r²SCAN predicts that a W-for-Hf substitution complexed with a La-for-Hf substitution in baddeleyite-type HfO2 has a transition level above valence band (+2/+1) of -0.18 eV, a transition level above valence band (+1/0) of 2.50 eV, a transition level above valence band (0/-1) of 3.06 eV and a transition level above valence band (-1/-2) of 4.33 eV.
r2SCAN with HSE06 band edges gives a Si-for-vanadium substitution in Sr2BiV3O11 (P-1, no. 2) (atomic position 2i: 0.37, 0.58, 0.24) (remark: further charges may be stable) a unpaired electrons (charge 0) of 1 and a unpaired electrons (charge -1) of 0.00.
r2SCAN+rVV10 with HSE06 band edges gives a Se-site vacancy in Ag2HgGeSe3S (Cm, no. 8) (2a position with (x, y, z) = (0.68, 0, 0.22)) (remark: further charges may be stable) a transition level above valence band (+2/0) of 0.30 eV and a transition level below conduction band (+2/0) of 0.53 eV.
r2SCAN+rVV10 with HSE06 band edges gives a N-for-S substitution in Ta2PdS6 (C2/m, no. 12) (4i site at (0.34, 0, 0.46), under the growth conditions most favorable for the defect) a formation energy with Fermi level at valence band top (charge +1) of 2.28 eV, a formation energy with Fermi level at valence band top (charge 0) of 2.21 eV and a formation energy with Fermi level at valence band top (charge -1) of 2.22 eV.
HSE06 gives C on N's site next to In on Ga's site in wurtzite GaN (P63mc) a binding energy (positive if they attract) (C_N(0) + In_Ga(0) → C_N–In_Ga(0)) of 0.18 eV and a binding energy (positive if they attract) (C_N(-1) + In_Ga(0) → C_N–In_Ga(-1)) of -0.05 eV.
r2SCAN with HSE06 band edges gives a F-for-Te substitution in Li8N2Te (I41md, no. 109) an emission width at 300 K (hole capture at charge 0) of 0.45 eV.
r2SCAN with HSE06 band edges predicts that a Li-for-Be substitution in beta-BeO (remark: further charges may be stable) has a transition level above valence band (0/-1) of 1.94 eV and a transition level below conduction band (0/-1) of 7.20 eV.
r²SCAN gives a self-localized electron in KZn4P3 (R-3m, no. 166) (remark: no self-trapped carrier was found) a trapping energy of 0.00 eV.